Simulation summary

crystal  functional  remark  Γ_hop per path in the second easiest direction at 25 °C [s⁻¹]  Γ_hop per path in the second easiest direction at 100 °C [s⁻¹]  Γ_hop per path in the second easiest direction at 250 °C [s⁻¹]  Γ_hop per path in the second easiest direction at 400 °C [s⁻¹]
single B atom adsorbed on Cu(110)  transition-state theory on r2SCAN+rVV10  this method missed its lab check on barriers; the adatom is metastable, as it's lower once it enters or rearranges the surface  5.7e-15  1.7e-09  0.0029  8.4
a single Ga adatom on bare RuAl(110)  transition-state theory on r2SCAN+rVV10 with rev-vdW-DF2's prefactor  this method missed its lab check on barriers; the program warned about an electronic state; the slab's magnetism may be an artefact  0.0017  2.1  7000  620000
one Zn adatom on H/Ge(100)-(2×1) with H–Ge–Ge–H dimers  transition-state theory on r2SCAN+rVV10  this method missed its lab check on barriers  1.4e+09  7.1e+09  4.5e+10  1.3e+11
a single Au adatom on Mo(100)  transition-state theory on r2SCAN+rVV10 with PBEsol's prefactor  this method missed its lab check on barriers; the slab's magnetism may be an artefact  1800  110000  1.2e+07  1.7e+08